Simulation summary

| formula | space group | case | method | high-frequency dielectric constant used as input to AMSET |
|---|---|---|---|---|
| PaCoSn | F-43m | temperature: 900, bands: hse06, carriers: holes, doping: 19 | perturbation theory (r²SCAN) | 28.7 |